Computed values

* Cd-doped rock-salt MgO (4 Cd replacing Mg in 16 formula units), one SQS realization, zero-stress geometry, s.g. P1, a ≤ b ≤ c in pseudocubic notation: r2SCAN+rVV10 (remark: this method missed its lab check) ω_soft (E ∥ a) 466 cm⁻¹, soft phonon frequency for polarization along b 160 cm⁻¹, ω_soft (E ∥ c) 271 cm⁻¹, soft-mode dielectric strength normalised to the sum over all polar phonons (E ∥ a) 0.09, proportion of the ionic dielectric response along b arising from the soft phonon 0.12, soft-mode fraction of the ionic dielectric constant along c 0.22
* perovskite-type BaTiO3/BaZrO3 superlattice with (111) interfaces, (m, n) = (2, 2) cation planes, stress σ = 0, SG R-3m, pc axes a ≤ b ≤ c: DFT (LDA) (remark: the same calculation in r2SCAN+rVV10 missed its lab check; functionals disagree on whether it's polar) ω_soft (E ∥ a) 56 cm⁻¹, soft phonon frequency for polarization along b 56 cm⁻¹, ω_soft (E ∥ c) 56 cm⁻¹, soft-mode dielectric strength normalised to the sum over all polar phonons (E ∥ a) 0.84, proportion of the ionic dielectric response along b arising from the soft phonon 0.84, soft-mode fraction of the ionic dielectric constant along c 0.84
* rock-salt MgO with 2 Sc on Mg sites and 1 Mg vacancy in a 16-formula-unit supercell, lowest arrangement found, stress-free, space group Fmm2, pseudocubic axes a ≤ b ≤ c: DFT (LDA) (remark: the same calculation in r2SCAN+rVV10 missed its lab check) ω_soft (E ∥ a) 407 cm⁻¹, soft phonon frequency for polarization along b 407 cm⁻¹, ω_soft (E ∥ c) 307 cm⁻¹, soft-mode dielectric strength normalised to the sum over all polar phonons (E ∥ a) 0.14, proportion of the ionic dielectric response along b arising from the soft phonon 0.14, soft-mode fraction of the ionic dielectric constant along c 0.12
* perovskite-type BaTiO3/BaSnO3 superlattice with (110) interfaces, 3 and 1 cation planes in turn, stress-free, space group Pmm2, pseudocubic axes a ≤ b: r2SCAN+rVV10 (remark: this method missed its lab check; the cell is polar, so this may be a frozen ferroelectric's response) ω_soft (E ∥ a) 75 cm⁻¹, soft phonon frequency for polarization along b 75 cm⁻¹, ω_soft (E ∥ c) 147 cm⁻¹, soft-mode dielectric strength normalised to the sum over all polar phonons (E ∥ a) 0.37, proportion of the ionic dielectric response along b arising from the soft phonon 0.37, soft-mode fraction of the ionic dielectric constant along c 0.11
* perovskite-type BaTiO3/CaTiO3 superlattice with (001) interfaces, 1 and 1 cation planes in turn, stress-free, space group Aem2, pseudocubic axes a ≤ b: DFT (LDA) (remark: the same calculation in r2SCAN+rVV10 missed its lab check; the cell is polar, so this may be a frozen ferroelectric's response) ω_soft (E ∥ a) 123 cm⁻¹, soft phonon frequency for polarization along b 158 cm⁻¹, ω_soft (E ∥ c) 35 cm⁻¹, soft-mode dielectric strength normalised to the sum over all polar phonons (E ∥ a) 0.14, proportion of the ionic dielectric response along b arising from the soft phonon 0.14, soft-mode fraction of the ionic dielectric constant along c 0.45
* rock-salt MgO with 2 Ga for Mg and 1 Mg vacancy in 16 formula units, lowest arrangement found, stress-free, space group I4/mmm, pseudocubic axes a ≤ b ≤ c: DFT-PBEsol (remark: the same calculation in r2SCAN+rVV10 missed its lab check) ω_soft (E ∥ a) 351 cm⁻¹, soft phonon frequency for polarization along b 351 cm⁻¹, ω_soft (E ∥ c) 150 cm⁻¹, soft-mode dielectric strength normalised to the sum over all polar phonons (E ∥ a) 0.16, proportion of the ionic dielectric response along b arising from the soft phonon 0.16, soft-mode fraction of the ionic dielectric constant along c 0.37
* perovskite SrZrO3 with 1 substitutional Zr_Sr and 1 V_Sr in 8 formula units, lowest-total-energy arrangement found, relaxed lattice and positions, Pmm2, c ≥ b ≥ a in pseudocubic axes: r2SCAN+rVV10 (remark: this method missed its lab check; the cell is polar, so this may be a frozen ferroelectric's response) ω_soft (E ∥ a) 48 cm⁻¹, soft phonon frequency for polarization along b 79 cm⁻¹, ω_soft (E ∥ c) 200 cm⁻¹, soft-mode dielectric strength normalised to the sum over all polar phonons (E ∥ a) 0.41, proportion of the ionic dielectric response along b arising from the soft phonon 0.13, soft-mode fraction of the ionic dielectric constant along c 0.22
* rock-salt CaO with 1 Zn for Ca in 16 formula units, stress-free, space group Im-3m, pseudocubic axes a ≤ b ≤ c: DFT (LDA) (remark: the same calculation in r2SCAN+rVV10 missed its lab check; functionals give different space groups) ω_soft (E ∥ a) 46 cm⁻¹, soft phonon frequency for polarization along b 46 cm⁻¹, ω_soft (E ∥ c) 46 cm⁻¹, soft-mode dielectric strength normalised to the sum over all polar phonons (E ∥ a) 0.68, proportion of the ionic dielectric response along b arising from the soft phonon 0.68, soft-mode fraction of the ionic dielectric constant along c 0.68
* perovskite CaTiO3 with 4 Na for Ca and 4 Ta for Ti in 8 formula units, one quasi-random cell, stress-free, space group P1, pseudocubic axes a ≤ b ≤ c: DFT (LDA) (remark: the same calculation in r2SCAN+rVV10 missed its lab check; the perovskite cell's tilts and polarity may come from its cation order; the cell is polar, so this may be a frozen ferroelectric's response) ω_soft (E ∥ a) 149 cm⁻¹, soft phonon frequency for polarization along b 131 cm⁻¹, ω_soft (E ∥ c) 111 cm⁻¹, soft-mode dielectric strength normalised to the sum over all polar phonons (E ∥ a) 0.10, proportion of the ionic dielectric response along b arising from the soft phonon 0.11, soft-mode fraction of the ionic dielectric constant along c 0.17
* perovskite-phase BaZrO3 with Zn occupying 1 of the Zr sites and La occupying 2 of the Ba sites in 8 formula units, stress-free P1 cell, most stable ordering found, pseudocubic frame with a ≤ b ≤ c: r2SCAN+rVV10 (remark: this method missed its lab check; the cell is polar, so this may be a frozen ferroelectric's response) ω_soft (E ∥ a) 205 cm⁻¹, soft phonon frequency for polarization along b 57 cm⁻¹, ω_soft (E ∥ c) 212 cm⁻¹, soft-mode dielectric strength normalised to the sum over all polar phonons (E ∥ a) 0.13, proportion of the ionic dielectric response along b arising from the soft phonon 0.09, soft-mode fraction of the ionic dielectric constant along c 0.18
* Zn-doped rock-salt CaO (8 Zn replacing Ca in 16 formula units), one SQS realization, zero-stress geometry, s.g. P1, a ≤ b ≤ c in pseudocubic notation: DFT-PBEsol (remark: the same calculation in r2SCAN+rVV10 missed its lab check) ω_soft (E ∥ a) 95 cm⁻¹, soft phonon frequency for polarization along b 71 cm⁻¹, ω_soft (E ∥ c) 63 cm⁻¹, soft-mode dielectric strength normalised to the sum over all polar phonons (E ∥ a) 0.09, proportion of the ionic dielectric response along b arising from the soft phonon 0.14, soft-mode fraction of the ionic dielectric constant along c 0.10